crystal; system; theory; remark; result
H interstitial in amorphous In-Ga-Zn-O (In:Ga:Zn = 10:1:1); charge +1, as a hydroxyl whose O is bonded to Zn at 1.99 Å, In at 2.25 Å, In at 2.33 Å, with the next O 1.79 Å from H; r²SCAN; "a learned potential made the glass; this method's wavenumbers just missed their lab check"; "O-H stretching mode frequency (harmonic) 3245 cm^-1; d_O-H 0.988 Å; Q_B(H) 0.61 e"
C2H5(ads) → CH3(ads) + CH2(ads) on NiSi(010) (Ni–Si termination, axis order b < a < c); -; RPBE//rev-vdW-DF2; not checked against measurements; ΔE_r (each adsorbed species calculated separately) -0.28 eV